Q: What does ωB97M-V//r²SCAN+rVV10 give for tricarbonyl(trimethylenemethane)ruthenium adsorbed on a full inhibitor layer of phenol (bound by phenol + OH* → C6H5O* + H2O; 4.1 per nm²) on amorphous SiO2 with 4.1 OH/nm² (1.45 nm² supercell) (remark: not checked against measurements; one patch of a glass that a learned potential made; the slab has a lower form)?
A: The adsorption energy for molecular (undissociated) adsorption, negative if favorable is -0.64 eV.

Task: estimate the optB88-vdW//r²SCAN+rVV10 result for Mo(CO)6 adsorbed on a full inhibitor layer of 1-octanethiol (bound by OctSH → C8H17S* + ½ H2; 5.6 per nm²), less one molecule per cell, on clean TiN(100) surface (1.78 nm² supercell) (remark: not checked against measurements; its electronic state is in doubt; the reference layer relaxed to a lower form).
Answer: adsorption energy for molecular (undissociated) adsorption, negative if favorable -0.65 eV

Task: estimate the rev-vdW-DF2//r²SCAN+rVV10 result for Mo(C6H6)2 adsorbed on wurtzite CoO(0001) with 5.7 bridging OH per nm² (a model of cobalt's native oxide) (1.40 nm² cell) (remark: not checked against measurements; a structure isn't fully relaxed; this method nearly closes the oxide's gap).
Answer: adsorption energy for molecular (undissociated) adsorption, negative if favorable -0.66 eV

Task: estimate the rev-vdW-DF2//r²SCAN+rVV10 result for AlCl3 adsorbed on a full inhibitor layer of aniline (bound by aniline → C6H6N* + ½ H2; 5.4 per nm²), less one molecule per cell, on clean (111) surface of copper (1.48 nm² supercell) (remark: not checked against measurements; it binds more strongly between the inhibitors).
Answer: adsorption energy for molecular (undissociated) adsorption, negative if favorable -0.85 eV

Task: estimate the HSE06-D3(BJ)//r²SCAN+rVV10 result for tetrakis(dimethylamido)hafnium adsorbed on a full inhibitor layer of pyridine (bound by pyridine → C5H4N* + H*; 2.0 per nm²), less one molecule per cell, on amorphous MoO3 surface bearing 4.1 OH groups per square nanometer, a model of the native oxide on Mo metal (1.46 nm² supercell) (remark: not checked against measurements; one patch of a glass that a learned potential made).
Answer: adsorption energy for molecular (undissociated) adsorption, negative if favorable -0.91 eV

Task: estimate the optB88-vdW//r²SCAN+rVV10 result for HfCl4 adsorbed on a full inhibitor layer of methanethiol (bound by MeSH + OH* → CH3S* + H2O; 3.3 per nm²), less one molecule per cell, on amorphous HfO2 with 6.7 OH per nm² (1.19 nm² cell) (remark: not checked against measurements; one patch of a glass that a learned potential made).
Answer: adsorption energy for molecular (undissociated) adsorption, negative if favorable -1.53 eV

Task: estimate the r²SCAN+rVV10 result for MoCl5 adsorbed on a full inhibitor layer of 1,2-ethanedithiol (bound by ethanedithiol → C2H5S2* + ½ H2; 3.4 per nm²), less one molecule per cell, on clean (110) surface of tungsten (1.48 nm² supercell) (remark: not checked against measurements; the inhibitors move aside, over an unknown barrier).
Answer: adsorption energy for molecular (undissociated) adsorption, negative if favorable -5.71 eV

Task: estimate the rev-vdW-DF2//r²SCAN+rVV10 result for Mo(CO)6 adsorbed on a full inhibitor layer of butyltrihydroxysilane (bound by Si(nBu)(OH)3 → SiC4H11O3* + ½ H2; 5.2 per nm²), less one molecule per cell, on bare Mo(110) (1.54 nm² cell) (remark: not checked against measurements; the reference layer relaxed to a lower form).
Answer: adsorption energy for molecular (undissociated) adsorption, negative if favorable -0.38 eV

Task: estimate the rev-vdW-DF2//r²SCAN+rVV10 result for tetrakis(dimethylamido)hafnium adsorbed on a full inhibitor layer of butanethiol (bound by BuSH → C4H9S* + ½ H2; 6.5 per nm²), less one molecule per cell, on bare NiAl(110) (0.92 nm² cell) (remark: not checked against measurements; the reference layer relaxed to a lower form).
Answer: adsorption energy for molecular (undissociated) adsorption, negative if favorable -0.74 eV

Task: estimate the r²SCAN+rVV10 result for tetrakis(dimethylamido)zirconium adsorbed on a full inhibitor layer of acetylacetone (enol) (bound by Hacac + OH* → C5H7O2* + H2O; 3.0 per nm²) on hydroxylated m-ZrO2(-111) with 4.5 bridging OH/nm² (1.33 nm² supercell) (remark: not checked against measurements).
Answer: adsorption energy for molecular (undissociated) adsorption, negative if favorable -0.67 eV

Q: What does optB88-vdW//r²SCAN+rVV10 give for trihydrido(trimethylamine)aluminium adsorbed on a full inhibitor layer of butanethiol (bound by BuSH → C4H9S* + ½ H2; 5.7 per nm²) on clean (0001) surface of ruthenium (1.57 nm² supercell) (remark: not checked against measurements)?
A: The adsorption energy for molecular (undissociated) adsorption, negative if favorable is -0.43 eV.

Q: What does optB88-vdW//r²SCAN+rVV10 give for HfCl4 adsorbed on a full inhibitor layer of trimethoxy(propyl)silane (bound by Si(nPr)(OMe)3 + H* → SiC5H13O2* + CH4O; 2.0 per nm²) on amorphous WO3 with 4.1 OH per nm² (a model of tungsten's native oxide) (1.46 nm² cell) (remark: not checked against measurements; one patch of a glass that a learned potential made)?
A: The adsorption energy for molecular (undissociated) adsorption, negative if favorable is -1.01 eV.